Q: What does a collision-limit estimate on PBE0-D3(BJ) give for the gas-phase reaction SiH3(hmds) → SiH3 + hmds (hmds: bis(trimethylsilyl)amido) (remark: not checked against measurements)?
A: The log10 of an upper bound on the high-pressure rate constant in s⁻¹ (200 °C) is -27.8, the log10 of an upper bound on the high-pressure rate constant in s⁻¹ (300 °C) is -19.5 and the log10 of an upper bound on the high-pressure rate constant in s⁻¹ (400 °C) is -13.7.

Task: estimate the a collision-limit estimate on PBE0-D3(BJ) result for the gas-phase reaction In(NMe2)2(OH) → In(NMe2)2 + OH (remark: not checked against measurements).
Answer: log10 of an upper bound on the high-pressure rate constant in s⁻¹ (200 °C) -19.8, log10 of an upper bound on the high-pressure rate constant in s⁻¹ (300 °C) -13.3 and log10 of an upper bound on the high-pressure rate constant in s⁻¹ (400 °C) -8.7

Q: What does a collision-limit estimate on r²SCAN-D4//PBE0-D3(BJ) give for the gas-phase reaction In(tBu)Cl2 → InCl2 + tBu (remark: not checked against measurements)?
A: The log10 of an upper bound on the high-pressure rate constant in s⁻¹ (200 °C) is -1.4, the log10 of an upper bound on the high-pressure rate constant in s⁻¹ (300 °C) is 2.3 and the log10 of an upper bound on the high-pressure rate constant in s⁻¹ (400 °C) is 4.8.

Task: estimate the a collision-limit estimate on PBE0-D3(BJ) result for the gas-phase reaction WOCl4(py) → WOCl4 + pyridine (py: pyridine) (remark: not checked against measurements).
Answer: log10 of an upper bound on the high-pressure rate constant in s⁻¹ (200 °C) 8.5, log10 of an upper bound on the high-pressure rate constant in s⁻¹ (300 °C) 10.3 and log10 of an upper bound on the high-pressure rate constant in s⁻¹ (400 °C) 11.5

Q: What does a collision-limit estimate on ωB97M(2)//PBE0-D3(BJ) give for the gas-phase reaction GeH2Br2 → GeHBr2 + H (remark: not checked against measurements)?
A: The log10 of an upper bound on the high-pressure rate constant in s⁻¹ (200 °C) is -19.8, the log10 of an upper bound on the high-pressure rate constant in s⁻¹ (300 °C) is -13.3 and the log10 of an upper bound on the high-pressure rate constant in s⁻¹ (400 °C) is -8.8.

Task: estimate the a collision-limit estimate on ωB97M(2)//PBE0-D3(BJ) result for the gas-phase reaction ReF3 → ReF2 + F (remark: not checked against measurements).
Answer: log10 of an upper bound on the high-pressure rate constant in s⁻¹ (200 °C) -32.3, log10 of an upper bound on the high-pressure rate constant in s⁻¹ (300 °C) -23.7 and log10 of an upper bound on the high-pressure rate constant in s⁻¹ (400 °C) -17.7

Q: What does a collision-limit estimate on ωB97M-V//PBE0-D3(BJ) give for the gas-phase reaction Pb(NEtMe)4 → Pb(NEtMe)3 + NEtMe (remark: not checked against measurements)?
A: The log10 of an upper bound on the high-pressure rate constant in s⁻¹ (200 °C) is 8.4, the log10 of an upper bound on the high-pressure rate constant in s⁻¹ (300 °C) is 10.7 and the log10 of an upper bound on the high-pressure rate constant in s⁻¹ (400 °C) is 12.2.

Q: What does a collision-limit estimate on r²SCAN-D4//PBE0-D3(BJ) give for the gas-phase reaction Co(acnac)3 → Co(acnac)2 + acnac (acnac: 4-methylamino-3-penten-2-onato) (remark: not checked against measurements; the functionals disagree widely; a ground state's spin is unsure)?
A: The log10 of an upper bound on the high-pressure rate constant in s⁻¹ (200 °C) is -0.6, the log10 of an upper bound on the high-pressure rate constant in s⁻¹ (300 °C) is 3.6 and the log10 of an upper bound on the high-pressure rate constant in s⁻¹ (400 °C) is 6.6.